{"compound": "C7H15B10CoS2", "space_group": "P-1", "method": "r2SCAN+rVV10", "magnetic moment [Bohr magnetons per atom]": 0.0}
{"compound": "YZr2Ni intermetallic", "space_group": "P4mm", "method": "r2SCAN meta-GGA", "bulk modulus B [GPa]": 83}
{"compound": "YHf4N6", "space_group": "Cmcm", "method": "r2SCAN meta-GGA", "first-neighbor distance r(Hf–N) [Å]": 2.03, "first-neighbor distance r(Y–N) [Å]": 2.33}
{"compound": "AsN", "space_group": "Cm", "method": "r2SCAN+rVV10", "volume per atom [Å3/atom]": 24}
{"compound": "Hf2ZrZn intermetallic", "space_group": "P4/mmm", "method": "r2SCAN meta-GGA", "ρ × λ (worst axis) [×10⁻¹⁶ Ω m²]": 22.0}
{"compound": "SrMg4Ni intermetallic", "space_group": "Pmma", "method": "r2SCAN meta-GGA", "average net Bader charge per Sr atom [e]": 1.21, "average net Bader charge per Mg atom [e]": 0.74, "average net Bader charge per Ni atom [e]": -4.15}
{"compound": "Li4Ge3SiO10", "space_group": "P1", "method": "r2SCAN meta-GGA", "energy above the ground-state hull [meV/atom]": 17, "cohesive energy per atom [eV atom⁻¹]": 5.05, "density [g/cm3]": 3.23, "measured": "Li2(Si0.25Ge0.75)2O5 (alloy, orthorhombic, Aem2): density = 3.27 g/cm³ (single crystal, X-ray density)"}
{"compound": "thallium cadmium neptunium oxide (Tl2CdNp3O12)", "space_group": "C2/m", "method": "r2SCAN shifted to the HSE06 gap", "n_∞": 2.05, "ε_∞": 4.21, "refractive index at a wavelength of 589 nm": 2.12, "static electronic birefringence": 0.029, "birefringence at 589 nm": 0.062, "Abbe's number": 19}
{"compound": "K2TiOS2", "space_group": "C2/c", "method": "r2SCAN meta-GGA", "energy separation between the two highest valence bands [eV]": 0.44}
{"compound": "indium plutonium vanadium chloride (InPuVCl6)", "space_group": "P-31c", "method": "r2SCAN+U", "E_f [eV atom⁻¹]": -1.8}
{"compound": "lanthanum rhodium phosphide (La3Rh7P2)", "space_group": "Cmmm", "method": "r2SCAN meta-GGA", "absorptive part of the interband relative permittivity at 0.5 eV": 56, "absorptive part of the interband relative permittivity at 0.75 eV": 31, "absorptive part of the interband relative permittivity at 1 eV": 27, "absorptive part of the interband relative permittivity at 1.25 eV": 33, "absorptive part of the interband relative permittivity at 1.5 eV": 32, "absorptive part of the interband relative permittivity at 2 eV": 25}
{"compound": "cobalt palladium platinum oxide (CoPdPt2O6)", "space_group": "Cmmm", "method": "r2SCAN+U", "O 2p orbital occupancy per atom": 4.9, "normalized first moment of the occupied O 2p projected density of states about the VBM [eV]": -4.82}